crystal	symmetry	theory	computed band-gap energy [eV]
As₆Re₃Sn	Cmce	HSE06 hybrid DFT	1.3
BaHO₃Sc	Pmc2₁	DD-r2SCANH with spin-orbit coupling	5.9